First-principles data

* alpha-cristobalite SiO₂ (101) surface carrying 4.9 × 10¹⁴ single silanols/cm², band of the Si-O stretch of OH bonded to Si (mixed with the bend of OH bonded to Si; motion of the slab's own bonds; 5 modes per cell) at the reacting site before the step O-H* + GaMe3 → O-GaMe2* + CH4, 1.6 nm² supercell: r2SCAN+rVV10 average bond length for the stretching mode 1.630 angstrom, Cartesian interatomic force constant along the bond 26.4 eV/Å², fraction of the band's vibrational character from the assigned motion 51 %
* hydroxylated monoclinic HfO2(-111), with 2.3 terminal OH and 2.3 bridging OH per nm², band of the Hf-O stretch of OH bonded to two Hf (mixed with the bend of OH bonded to two Hf; the higher in wavenumber of 2 such; one mode per cell) at the reacting site before the step O-H* + O-HfCl3* → (O)2HfCl2* + HCl (earlier: HfCl4 binds at O-H and loses Cl as HCl), 1.3 nm² cell: rev-vdW-DF2 average bond length for the stretching mode 2.059 angstrom